First-principles data

transition-state theory on ωB97M-V//r2SCAN+rVV10 run on clean m-HfO2(001), etch step PF3(g) → F (on 2 Hf) + PF2 (on 1 Hf and 1 O), with the surface's Hf-O parted (PF3 breaking its P-F bond), cell area 1.06 nm² (remark: not checked against measurements; the surface is metastable, as it has a lower form) finished: log10 of the first-order rate constant in s⁻¹ for reaction of the adsorbed reactant at 25 °C = 11.0, log10 of the first-order rate constant in s⁻¹ for reaction of the adsorbed reactant at 250 °C = 11.5, log10 of the first-order rate constant in s⁻¹ for reaction of the adsorbed reactant at 600 °C = 11.8
r2SCAN+rVV10 run on densified amorphous SiO2, reaction Si-O + NH3 → Si-NH2 + H-O of one molecule with one Si-O bond, at one 1.64 Å bond picked for a low transition state, with the attacked Si bonded to 4 O, and the leaving O to 2 Si at an angle of 122° to the bond, with the molecule beside it, before it reacts (remark: the glass is a bond-switching model) finished: Bader effective charge of the Si being attacked = 3.26 e, net Bader charge on the departing O = -1.62 e, partial charge (Bader) on the molecule's N = -1.33 e, Bader charge on the transferred H atom = 0.45 e
rev-vdW-DF2 run on β-Si3N4(0001) functionalized with NH2 at 6.0/nm² and NH at 6.0/nm², band of the symmetric N-H stretch of weakly hydrogen-bonded NH2 bonded to Si (one mode per cell) at the reacting site after the step N-H* + Hf(NMe2)4 → N-Hf(NMe2)3* + HNMe2, simulation cell of 1.5 nm² (remark: the product may have lower forms) finished: bond length averaged over the stretching bonds = 1.020 Å
DD-PBE0 on HSE06 geometries run on β-Ga2O3 in C2/m, Ca on Ga's site next to Zr on Ga's site, charge +1, spin 1/2, on the Ga site with 6 O at a mean 2.00 Å and the Ga site with 6 O at a mean 2.00 Å, about C1 symmetry, nucleus: Ga with 6 O at 1.93 to 2.07 Å, 2.07 Å from the atom with the most spin (remark: the isotropic part lacks core polarization) finished: Fermi contact term for ⁶⁹Ga = -43.3 MHz, ⁶⁹Ga anisotropic hyperfine parameter b (A∥ = a + 2b) = -0.60 MHz
DD-PBE0 on HSE06 geometries run on alpha-aluminum oxide, nearest-neighbor La_{Al}–Hf_{Al} pair, charge 0, spin 1/2, about C3 symmetry, nucleus: Al with 6 O at 1.82 to 1.99 Å, 2.89 Å from the atom with the most spin, mean of 3 alike finished: ²⁷Al quadrupolar coupling constant = 4.26 MHz, N↑ − N↓ in the atom's Voronoi cell = 0.002 electrons
PBEsol on r2SCAN+rVV10 geometries run on Ca-substituted Ruddlesden-Popper Sr5Ti4O13 (2 Ca on Sr sites per 2 f.u.), lowest arrangement found, stress-free, space group Cc, the ideal Ruddlesden-Popper cell's axes a ≤ b (remark: this method missed its lab check) finished: ε_∞,aa = 5.84, ε_∞ along b = 5.84, c-axis electronic dielectric constant = 5.66
DFT (r2SCAN) run on P at an W site in a-WN, arithmetic mean over sites (remark: not checked against measurements; a learned potential made the glass; only 1 site gave a value; sites were chosen for an easy hop of the host's atom) finished: defect-pair binding energy with a neighbouring V_W (positive: attractive, negative: repulsive) = -0.15 eV, difference in vacancy-mediated diffusion activation energy from W self-diffusion, taken as barrier difference less vacancy binding energy = -1.35 eV
optB88-vdW//rev-vdW-DF2 run on cyclo[C(CH2CH3)(O)CHCCHCH]* + O* → cyclo[C(CH2CH3)(O)CHCCCH]* + OH* on Ir(100) (remark: not checked against measurements) finished: reaction energy with each species adsorbed separately = -0.08 eV
HSE06 on r2SCAN geometries run on amorphous In-Zn oxide (In:Zn = 2:1), O atom (bonded to 3 In and 1 Zn; 2.80 Å from the defect) at an O vacancy (charge +2; the missing O was bonded to 3 In; nearest metals In at 2.3 Å, In at 2.3 Å, In at 2.4 Å, Zn at 3.1 Å and In at 3.6 Å) (remark: such values missed their lab check; a learned potential made the glass) finished: ¹⁷O C_Q = 2.87 MHz
HSE06-D3//r2SCAN+rVV10 run on aniline adsorbed on fluorinated wurtzite ZnO(0001), with 5.6 bridging F per nm², adsorbed without dissociation, 0.92/nm² (remark: not checked against measurements; the slab has an unscreened polarization field; a bond of the surface opens) finished: E_ads (negative for stable adsorption) = -2.14 eV
DFT (PBEsol) run on In-substituted polar orthorhombic ZrO2 with In on 6.25% of cation sites and 1.56% of the O sites vacant to compensate it, (001) film, +2% biaxial strain, Zr30In2O63 SQS cell, homogeneous polarization switching with polar and spacer layers interchanged (remark: not checked against measurements) finished: ΔE between final and initial polarization states, E_final − E_initial, with dopants kept on their original sites = 5.8 meV per formula unit, spontaneous polarization P_s (half the switched charge along c) = 43.7 μC cm⁻²
hybrid DFT (HSE06) run on baddeleyite (zirconium dioxide), point defect Mg_{Zr}, μ_tot(q = +1) = 1 μB, μ_tot(q = 0) = 0 μB (remark: the same atoms are lower as another defect; the host itself traps this carrier about as well) finished: (0/+) defect level above the top of the valence band = 0.70 eV, (0/+) defect level below the bottom of the conduction band = 4.59 eV
DFT (r2SCAN) run on non-crystalline In–Ga–Zn oxide with [In]:[Ga]:[Zn] = 1:3:2, O atom (bonded to 2 Ga and 1 Zn; 3.56 Å from the defect) at an O vacancy holding one H (charge +1; as H on metal; the missing O was bonded to 1 Ga and 3 Zn; nearest metals Zn at 1.9 Å, Zn at 1.9 Å, Ga at 2.4 Å, Zn at 3.0 Å and Ga at 3.4 Å) (remark: such values missed their lab check; a learned potential made the glass) finished: ¹⁷O C_Q = -4.26 MHz, η_Q = 0.74
DFT (r2SCAN) run on non-crystalline In–Ga–Zn oxide with [In]:[Ga]:[Zn] = 5:1:3, O atom (bonded to 4 In; 3.07 Å from the defect) at an O vacancy (charge +2; the missing O was bonded to 3 In and 1 Zn; nearest metals Zn at 2.2 Å, In at 2.4 Å, In at 2.5 Å, In at 2.6 Å and In at 3.0 Å) (remark: such values missed their lab check; a learned potential made the glass) finished: ¹⁷O C_Q = 2.90 MHz, η_Q = 0.63
r2SCAN on HSE06 geometries run on ZrSiO4 in I41/amd, P on Si's site next to interstitial H, charge -1, spin 1/2, about C1 symmetry (remark: this charge is never the stable one) finished: total hydrogen spin population = 0.00 electrons, total oxygen spin population = 0.20 electrons, total phosphorus spin population = 0.01 electrons, total silicon spin population = 0.02 electrons, total zirconium spin population = 0.77 electrons
rev-vdW-DF2 run on reaction Ru(CH3)Cp(CO)2* → Ru(CH3)(CO)2* + (Cp)* on Ru(0001) precovered with 10.1 O per nm², A = 1.59 nm² (remark: DFT didn't follow the whole path) finished: r(Ru···C) of the scissile bond in the transition structure = 3.30 Å, absolute value of the transition-state imaginary frequency, frozen slab = 75 cm-1, q_Bader(ads) at the TS = 0.71 e, E_ZPE(TS) − E_ZPE(IS) = -0.04 eV